formula & symmetry & system & method & remark & surface energy [J/m²] \\
\hline
(110)-oriented Ni$_2$GaGe$_3$ surface & C222$_1$ & spin polarization neglected & DFT (r2SCAN) & - & 1.11 \\
(1$\bar{1}$1)-oriented CoIn$_3$Al$_8$Sb$_{12}$ surface & P1 & - & r2SCAN+rVV10 & - & 0.80 \\
BaPtSn3 & I4mm & (112) surface & DFT (r2SCAN) & - & 0.65 \\
HfZr & P-6m2 & (11-21) surface & DFT (r2SCAN) & - & 1.98 \\
(112)-oriented Tl$_{24}$CaHg$_7$Br$_{40}$ surface & I$\bar{4}$m2 & - & DFT (r2SCAN) & - & 0.13 \\
Fe2Pt & I41/amd & (118) surface & DFT (r2SCAN) & - & 2.03 \\
(0001)-oriented NaPt$_4$S$_8$ surface & R$\bar{3}$m & - & r2SCAN+rVV10 & - & 0.23 \\
(221)-oriented Nb$_6$FeRh surface & Pm$\bar{3}$ & - & DFT (r2SCAN) & - & 2.67 \\
(111)-oriented Nb$_2$B$_3$ surface & Cmcm & - & DFT (r2SCAN) & - & 2.69 \\
(10$\bar{1}$)-oriented W$_3$I$_7$ surface & C2/c & - & DFT (r2SCAN) & - & 0.13 \\
(10$\bar{2}$)-oriented Bi$_3$RuNb$_{12}$O$_{36}$ surface & P1 & - & DFT (r2SCAN) & - & 0.66 \\
(211)-oriented α-zirconium monosilicide surface & Pnma & - & DFT (r2SCAN) & - & 1.81 \\
(10$\bar{1}$)-oriented SnGe$_7$Si$_{16}$S$_{48}$ surface & C2 & - & DFT (r2SCAN) & - & 0.67 \\
(112)-oriented PrFeGe$_3$ surface & I4mm & - & DFT (r2SCAN) & - & 1.02 \\
(11$\bar{2}$0)-oriented Zn$_5$TeS$_4$ surface & R3m & - & r2SCAN+rVV10 & - & 0.48 \\
(101)-oriented Ti$_2$VPt$_5$ surface & Ibam & - & DFT (r2SCAN) & - & 1.95 \\
(210)-oriented MnGa$_2$ surface & P4/mmm & - & DFT (r2SCAN) & perhaps lowered by a distortion & 1.12 \\
(11$\bar{2}$)-oriented Cs$_{24}$Pr$_7$ScO$_{24}$ surface & Cm & - & DFT (r2SCAN) & perhaps lowered by a distortion & 0.23 \\
(121)-oriented Sm$_2$Ta$_3$O$_8$S$_2$ surface & Pnnm & - & DFT (r2SCAN) & perhaps lowered by a distortion & 1.12 \\
(230)-oriented MgAl$_2$SiN$_4$ surface & Pmn2$_1$ & - & DFT (r2SCAN) & - & 2.24 \\
(01$\bar{1}$5)-oriented Co$_3$Al$_4$ surface & R$\bar{3}$m & - & DFT (r2SCAN) & - & 2.07 \\
(112)-oriented LaCuAl$_3$ surface & I4mm & - & DFT (r2SCAN) & - & 1.28 \\
(201)-oriented YPd$_2$Si surface & Pnma & - & DFT (r2SCAN) & - & 1.45 \\
(10$\bar{1}$1)-oriented benitoite-type BaTiSi$_3$O$_9$ surface & - & - & DFT (r2SCAN) & perhaps lowered by a distortion & 1.33 \\